Computed values

We ran rVV10 on C10H2F4O2S (P-1, no. 2) (remark: doubtful) and found that its reciprocal of the direction-averaged inverse hole effective mass is 6.839 mₑ.

When Pb3Sn2HgTe6 (C2/m) is calculated with DFT (r2SCAN), the DOS within ~0.4 eV of EF is 0.246 states/eV per atom, the arithmetic mean of the Voigt and Reuss shear moduli is 17.65 GPa, the Young's modulus E in the Hill approximation is 46.53 GPa, the ν_VRH is 0.318, the longitudinal wave velocity of the polycrystalline aggregate is 2.933 km/s and the vt (polycrystal) is 1.516 km/s.

We ran Stillinger-Weber (force field) on Hg1 Se1 Te1 Zn1 (C2, no. 5) (P1 order with 50% unlike pairs) and found that its vt (polycrystal) is 1.789 km/s and its θD^el is 196.6 K.

Experimentally, Mn3Si (DO3, Fm-3m) at ambient pressure has an ordered moment of 1.7 μB (for Mn, B site, neutron diffraction). We ran HISS on trimanganese silicide (Pm-3n, no. 223) (at 4 GPa) and found that its DOS within ~0.2 eV of EF is 0.341 states/eV per atom, its spin polarization near the Fermi level is 7.66 % and its largest atomic spin magnetic moment is 4.117 Bohr magnetons.

When C10H16N2Se2 (P-1, no. 2) (at 1 GPa) is calculated with HSE06+D3, the calculated minimum vertical band gap is 3.534 eV.

We ran PBEsol+SOC on Cl1 Pr1 Te1 (P4/nmm, no. 129) and found that its largest atomic spin magnetic moment is 1.932 Bohr magnetons and its maximum absolute m_orb over all atomic sites is 1.774 Bohr magnetons.

When Cl2 H1 Na1 (Pnnm, no. 58) (+3% uniaxial strain along [010]) is calculated with SevenNet-l3i5 (machine-learned potential), the strain energy per atom is 0.884 meV/atom and the uniaxial tensile stress (negative in compression) is 0.438 GPa.

When Hf2GaN (P63/mmc) is calculated with DFT (PBEsol), the lowest ω_opt(Γ) (< 0 if imaginary) is 57.94 cm^-1.